DFT results

At the DD-RSH-CAM + a hydrogenic model with r2SCAN's band mass level, C on Sb's site in AlSb (space group F-43m) (remark: spin-orbit coupling matters here, and is left out; this method missed its lab check) shows an acceptor ionization energy (0/-1) of 0.06 eV and an E_CBM - E(0/-1) of 1.74 eV. According to dielectric-dependent range-separated hybrid r2SCAN, Zr-site Nb in free-standing 1T-ZrS₂ single layer (remark: such values missed their lab check) has an E(-1/-2) - E_VBM of 2.69 eV, an E_CBM - E(-1/-2) of 0.17 eV and an ε(-1/-2) vs. vacuum of -4.82 eV. According to dielectric-dependent range-separated hybrid r2SCAN, the Au adatom on freestanding monolayer 2H-MoS₂ under 2% biaxial tensile strain (remark: such values missed their lab check) has an E(+1/0) - E_VBM of 0.80 eV, a donor ionization energy (+1/0) of 1.44 eV, an ε(+1/0) vs. vacuum of -5.71 eV, an acceptor ionization energy (0/-1) of 2.26 eV, an E_CBM - E(0/-1) of -0.02 eV and an ε(0/-1) vs. vacuum of -4.25 eV. According to r2SCAN+rVV10 with HSE06 band edges, Co substituting for In in zinc-blende InP (space group F4̄3m, cubic) (remark: less sure for a partly filled d or f shell; a charge may not be stable; this method missed its lab check) has an E(+2/0) - E_VBM of 0.01 eV and an E_CBM - E(+2/0) of 1.40 eV. At the HSE level, H at an interstitial site next to an O-site vacancy in alpha-Al₂O₃ (in its lowest form at each charge) (remark: not checked against measurements) shows an E(-1/-3) - E_VBM of 7.80 eV, a dε(-1/-3)/dP, referenced to the VBM of 36 meV/GPa and a rate of change with pressure of EC − ET for the (-1/-3) level of 15 meV/GPa. At the HSE level, an oxygen divacancy in InGaZnO₄ (space group P2/m, monoclinic) (with its cations ordered, in its lowest form at each charge) (remark: its two charges lie on unlike sites or axes; not checked against measurements) shows an E(+2/0) - E_VBM of 2.95 eV, a dε(+2/0)/dP, referenced to the VBM of -56 meV/GPa and a rate of change with pressure of EC − ET for the (+2/0) level of 79 meV/GPa. According to r2SCAN+rVV10 + SOC, an adatom of Pt on free-standing monolayer phosphorene (remark: such values missed their lab check) has an acceptor ionization energy (0/-1) of 1.51 eV, an E_CBM - E(0/-1) of -0.48 eV and an ε(0/-1) vs. vacuum of -3.69 eV. According to r2SCAN with HSE06 band edges, As at an interstitial site in alpha-Si₃N₄ (remark: a lower state may be missing; an unsure finite-size correction; the host's gap may be too narrow) has an E(+3/+2) - E_VBM of 0.84 eV and an E_CBM - E(+3/+2) of 5.29 eV.